First-principles data

Calculations on Na2Te(110) covered by CuS2(110) with r²SCAN+rVV10 yield a shortest interatomic distance across the interface of 2.46 Å and an interface dipole of 1.59 eV.